Calculated properties

compound	symmetry	case	theory	remark	result
wolframite-type magnesium molybdate	-	As_Mo defect, substitution level 1/4	SCAN+rVV10	-	cell spin magnetic moment 1 Bohr magnetons; largest local spin magnetic moment μ_spin 0.379 Bohr magnetons
CaV2O5	Pmmn	Sc substituting for V, 1 in 8	DFT-r2SCAN	doubtful: the moment doesn't fit the electron count, so bands are partly filled on this k-mesh	cell spin magnetic moment 0.594 Bohr magnetons; largest local spin magnetic moment μ_spin 0.756 Bohr magnetons
ordered Sr₀.₅Ca₀.₅UO₄	P2/m	Vac_O⁰ defect (site 2 of 4), supercell of 24 atoms	B3PW91	-	cell spin magnetic moment 2 Bohr magnetons; largest local spin magnetic moment μ_spin 1.042 Bohr magnetons
ilmenite-type magnesium metasilicate	-	Ga_Mg defect, substitution level 1/14	r²SCAN+rVV10	doubtful: the cell isn't fully relaxed	cell spin magnetic moment 1 Bohr magnetons; largest local spin magnetic moment μ_spin 0.254 Bohr magnetons
ordered InP₀.₅As₀.₂₅Sb₀.₂₅	P4̄m2	Sn_Sb defect, substitution level 1/4	DFT-HSE06	doubtful	cell spin magnetic moment 1 Bohr magnetons
stannite Cu₂HgSiTe₄	I4̄2m	Mn_Hg defect, substitution level 1/4	DFT-PBEsol	-	cell spin magnetic moment 4.926 Bohr magnetons; largest local spin magnetic moment μ_spin 4.212 Bohr magnetons
Cs₆OTe₂	Fm3̄m	As_Te defect, with 25% arsenic	BEEF-vdW	-	cell spin magnetic moment 1 Bohr magnetons
zincblende beryllium telluride	-	Sn_Te defect, substitution level 1/27	DFT (LDA)	doubtful: the moment doesn't fit the electron count, so bands are partly filled on this k-mesh	cell spin magnetic moment 1.247 Bohr magnetons; largest local spin magnetic moment μ_spin 0.290 Bohr magnetons
cesium copper tribromide (CsCuBr₃)	I4/mmm	Vac_Br⁰ defect (site 1 of 2), supercell of 30 atoms	r²SCAN+D4	doubtful	cell spin magnetic moment 1.02 Bohr magnetons
MgCd₅Te₆	P2	Bi_Cd defect (site 3 of 3), substitution level 1/10	DFT (LDA)	doubtful	cell spin magnetic moment 0.004 Bohr magnetons; largest local spin magnetic moment μ_spin 0.000 Bohr magnetons
Mg₂Cd₃HgTe₆	P3m1	In_Hg defect, substitution level 1/4	AM05	doubtful	cell spin magnetic moment 0.028 Bohr magnetons; largest local spin magnetic moment μ_spin 0.005 Bohr magnetons
Rb2PbO3	Pnma	In substituting for Pb, 1 in 4	DFT-PBEsol	doubtful: the moment doesn't fit the electron count, so bands are partly filled on this k-mesh	cell spin magnetic moment 0.849 Bohr magnetons; largest local spin magnetic moment μ_spin 0.424 Bohr magnetons
ordered HfGe₀.₅Si₀.₅O₄	C2	Vac_Hf⁰ defect (site 1 of 2), supercell of 24 atoms	DFT-PBEsol	doubtful: it relaxed to a cell whose proportions differ from the given one's by over 8%	cell spin magnetic moment 0.070 Bohr magnetons; largest local spin magnetic moment μ_spin 0.147 Bohr magnetons
rutile stannic oxide	-	Ru_Sn defect, substitution level 1/8	LDA+U	-	cell spin magnetic moment 2 Bohr magnetons; largest local spin magnetic moment μ_spin 1.321 Bohr magnetons
LiSr₂CuO₄	P4/mmm	Vac_Cu⁰ defect, supercell of 32 atoms	PBEsol+SOC	doubtful: the moment doesn't fit the electron count, so bands are partly filled on this k-mesh	cell spin magnetic moment 2.778 Bohr magnetons; largest local spin magnetic moment μ_spin 0.408 Bohr magnetons; maximum absolute local orbital moment 0.008 Bohr magnetons
wolframite-type gallium tantalate	-	Ir_Ta defect, substitution level 1/4	PBEsol+SOC	doubtful	cell spin magnetic moment 0.296 Bohr magnetons; largest local spin magnetic moment μ_spin 0.150 Bohr magnetons; maximum absolute local orbital moment 0.011 Bohr magnetons
NbWCo₆	P6̄m2	Vac_Co⁰ defect (site 2 of 2), supercell of 24 atoms	DFT-r2SCAN	doubtful	cell spin magnetic moment 7.422 Bohr magnetons
BaAuSb	P6₃/mmc	Y_Ba defect, substitution level 1/8	DFT-r2SCAN	doubtful	cell spin magnetic moment 0.000 Bohr magnetons; largest local spin magnetic moment μ_spin 0.000 Bohr magnetons
Mn₃PtS₈	R3̄m	Vac_S⁰ defect (next to 2 Mn and 1 Pt), supercell of 24 atoms	r²SCAN+rVV10	-	cell spin magnetic moment 18 Bohr magnetons; largest local spin magnetic moment μ_spin 3.381 Bohr magnetons
KNa₂YCl₆	R3	O_Cl defect (site 1 of 2), substitution level 1/18	DFT-r2SCAN	-	cell spin magnetic moment 1 Bohr magnetons; largest local spin magnetic moment μ_spin 0.885 Bohr magnetons
hafnium germanate (HfGeO₄)	I4₁/a	Ir_Ge defect, with 12.5% iridium	mTASK	-	cell spin magnetic moment 1 Bohr magnetons; largest local spin magnetic moment μ_spin 0.715 Bohr magnetons
GaAl₅PAs₅	R3	Vac_As⁰ defect (site 3 of 3), supercell of 24 atoms	mTASK	-	cell spin magnetic moment 1 Bohr magnetons; largest local spin magnetic moment μ_spin 0.275 Bohr magnetons
Sr4BiBr5	C2/m	neutral Br vacancy (site 2 of 3), 30-atom cell	r²SCAN+D4	-	cell spin magnetic moment 1 Bohr magnetons; largest local spin magnetic moment μ_spin 0.036 Bohr magnetons
RbGaCr₂O₈	C2/m	Sr_Rb defect, substitution level 1/4	r²SCAN+rVV10	-	cell spin magnetic moment 1 Bohr magnetons; largest local spin magnetic moment μ_spin 0.330 Bohr magnetons